r2SCAN run on YBaNO (100) surface in Pca21, 7.1 Å thick film finished: conduction band minimum below the vacuum level = 1.3 eV
PBEsol run on NiPd3Ca2As4 in P-4m2, neutral Ni-on-As antisite (site 2 of 3), 30-atom simulation cell, with respect to the elemental phases finished: formation enthalpy = 0.8 eV
r2SCAN run on Ga3Ir4TaCa2 in C222, Si-on-Ga substitution (4-fold site), 1 out of 9 finished: ΔE_sub = -0.5 eV
PBEsol run on Al2Ga3In3P8 in Pmm2, neutral Al-on-In antisite (site 2 of 2), 64-atom simulation cell, with respect to the elemental phases finished: formation enthalpy = -0.8 eV